{"formula": "BaCaAg2Zn2", "sg": "P-3m1", "case": "(11-20) surface, 9.3 Å film", "xc": "GAM", "remark": "doubtful: it includes the strain energy of another functional's geometry", "γ_surf [J m-2]": 0.57}